DFT results

crystal, system, functional, remark, transition level above valence band of amorphous ZrO2 (+2/+1) [eV]
an O vacancy with added NH near the interface of amorphous ZrO2 on amorphous Al2O3, 0.1 Å into the amorphous Al2O3 from interface 1, TASK, one site in one model; a metastable level in HSE06; the same calculation in HSE06 missed its lab check, 1.66